At the DFT (r2SCAN) level, an O atom (bonded to 1 In and 2 Ga; 3.05 Å from the defect) at an O vacancy holding one H (charge -1; as H on metal; the missing O was bonded to 1 In, 1 Ga and 2 Zn; nearest metals Zn at 1.8 Å, In at 2.0 Å, Ga at 2.2 Å, Zn at 2.3 Å and In at 3.4 Å) in non-crystalline InGaZnO4 formed by cooling at 270 kelvin per picosecond (remark: not checked against measurements; a learned potential made the glass; it may ionize in a larger cell; metals trap two of the electrons, and in HSE06 such forms are almost never as stable as charge +1; includes a lasting rearrangement of the glass; without the cell's charged background, about 0.2 eV higher per unit of positive charge; with the core hole its sign may differ) shows an O 1s BE shift (initial state only) vs. mean O BE of the defect-free film of 0.46 eV and an initial-state O 1s core-level binding energy shift relative to the same atom in the defect-free structure of -0.15 eV.